Calculated properties

a mean-field microkinetic model on rev-vdW-DF2 (worse than guessing on published processes) gives thermal W ALD on a W(110) surface with Cp2WH2 as precursor and H2 as co-reactant (doses: 10 Pa for 2 s then 100 Pa for 10 s, with 5 s purges) (remark: this model missed its lab check; the precursor already loosens a ligand as it lands; the model has no sink for the precursor's carbon, so any that stays limits growth; no growth of W, with solid C favoured; that may be false, as this functional puts deposition too far uphill) a net W deposition per ALD cycle at 100 °C of 0.00 atoms/nm² and a net W deposition per ALD cycle at 200 °C of 0.00 atoms/nm².